HSE06 on r²SCAN geometries run on amorphous phase of In-Ga-Zn-O with 3:2:1 cation stoichiometry, In atom (bonded to 5 O at 2.10 to 2.19 Å), pristine, quenched model 2 (remark: such values missed their lab check, which had only other elements; a learned potential made the glass) finished: ¹¹⁵In quadrupolar coupling constant C_Q = -190 MHz
binary-encounter-Bethe (BEB) theory on Hartree-Fock orbitals with an ωB97M-V threshold run on gaseous TeF2, name: tellurium difluoride (remark: not checked against measurements) finished: total electron-impact ionization cross section at 70 eV = 5.87 Å², total electron-impact ionization cross section at 100 eV = 5.90 Å², total electron-impact ionization cross section at 200 eV = 4.97 Å², total electron-impact ionization cross section at 500 eV = 3.09 Å², total electron-impact ionization cross section at 1000 eV = 1.92 Å²